Computed values

Compound & Space group & System & measured & Theory & Remark & Result \\
\hline
Ni₆MnSb & #187 & - & - & PBEsol+DMFT & not the ground state & largest long-lived d-shell local moment in the paramagnetic state 3.643 Bohr magnetons; maximum instantaneous local moment of a d shell 3.781 Bohr magnetons \\
In7As6Sb & P1 & S substituting for As (site 5 of 6), 1 in 12 & - & HSE06 & - & calculated energy separation between the highest filled and lowest empty states 0.000 eV \\
Ga₄PdRh₂Y & #166 & - & - & r2SCAN & - & average volume per atom 16.5 Å³/atom \\
Ba5Ta4O15 & P-3m1 & Au substituting for Ta (3-fold site), 1 in 4 & undoped Ba5Ta4O15 (hexagonal layered perovskite, P-3m1): optical gap 3.97 eV (powder, 298 K, UV-vis diffuse reflectance) & mTASK & - & calculated largest Eg near the Fermi energy 2.200 eV; calculated energy separation between the highest filled and lowest empty states 2.200 eV \\
AlGa₆N₇ & #160 & - & - & MACE-MPA-0 (machine-learned potential) & - & formation energy per atom -0.65 eV atom⁻¹ \\
Ir₃Sc₅ & #193 & neutral interstitial hydrogen atom, iridium-rich, 32 atoms/cell & - & PBEsol & - & formation energy E_f -0.93 eV \\
NbZr₃S₈ & #166 & - & - & rev-vdW-DF2 & - & formation energy per atom -1.58 eV atom⁻¹ \\
(1 1 0) Zr₈N₂O₃ surface & #12 & 5.5 Å slab & - & r2SCAN & - & surface formation energy 1.97 J/m2 \\
PrAlH6 & R-3m & (11-20) surface, 6.3 Å film & - & r2SCAN & doubtful: it includes the strain energy of another functional's geometry & surface formation energy 0.46 J/m2 \\
ZrSe₂I₂ & - & hafnium on the zirconium site in a sheet, 25% Hf-doped & - & r2SCAN & - & E_vac − E_VBM 6.07 eV \\
KNa2P & Fm-3m & (110) surface, 7.6 Å film & - & HSE06 & - & mean NN distance 2.977 angstrom; film thickness measured between the outermost atomic centers 5.495 angstrom; min. internuclear distance 2.833 angstrom \\
CuAu-type IrNb & - & scandium on the iridium site, 1 in every 16 substituted & - & HISS & - & DOS near EF (about ±0.4 eV) 0.514 states/eV per atom \\
ScSeCl & - & neutral Sc vacancy in a sheet, 36-atom cell & - & PBEsol & doubtful & WF 6.51 eV \\
Pt3GeBi5 & P31m & (10-10) surface, 17.1 Å film & - & PET-OMAD-S (machine-learned potential) & - & surface formation energy 0.69 J/m2 \\
diphosphorus trisulfide (P₂S₃) & #31 & two-dimensional structure, 1-layer-thick film & - & LDA & - & CBM depth below vacuum 3.69 eV \\
Pt₃IrSb₈ & #148 & neutral antimony monovacancy (next to 3 Pt and 1 Sb), calculated in a cell of 24 atoms & - & r2SCAN & - & mean radial shift ⟨Δr⟩ of the defect's first neighbours (negative if inward) 0.077 angstrom; maximum host-atom displacement Δr_max 0.096 angstrom \\
Ir₄Y₂GeSi₃ & #115 & neutral interstitial boron atom, calculated in a cell of 30 atoms & - & r2SCAN+SOC & - & DOS near EF (about ±0.4 eV) 0.370 states/eV per atom \\
Sc3AsTe2 & C2/c & - & - & PBEsol & - & DOS near EF (about ±0.4 eV) 0.540 states/eV per atom \\
Sn4GeC3 & Cm & - & - & r2SCAN & - & DOS near EF (about ±0.4 eV) 0.183 states/eV per atom \\
PtIrRaSe₄O₂ & #5 & - & - & PBEsol & - & formation energy per atom -0.69 eV atom⁻¹ \\
ZrY₂CaO₆ & #146 & - & - & HSE06 & - & calculated largest Eg near the Fermi energy 6.240 eV; calculated energy separation between the highest filled and lowest empty states 6.240 eV \\
(112̄0) Ni₂PdCo surface & #187 & 7.7 Å slab & - & EAM (force field) & - & surface formation energy 1.84 J/m2 \\
Sn2Si7C & R3m & - & - & r2SCAN & - & formation energy per atom 0.23 eV atom⁻¹ \\
ordered Hf₀.₅Zr₀.₅Zn₂ & #71 & - & - & r2SCAN & - & formation energy per atom -0.31 eV atom⁻¹ \\